* Mg4SnGeO8 (F-43m): PBEsol+D3(BJ) (remark: doubtful: it includes the strain energy of another functional's geometry) ΔH_mix relative to Mg2GeO4 (Fd-3m) and Mg2SnO4 (Fd-3m) 13.17 meV per atom